DFT results

crystal, space group, functional, excess enthalpy over a mechanical mixture of Pmm2 GeSi₃C₃Sn and Pmm2 GePb₃C₃Sn [meV atom⁻¹]
C₃GePb₂SiSn, #25, DFT-LDA, 56.50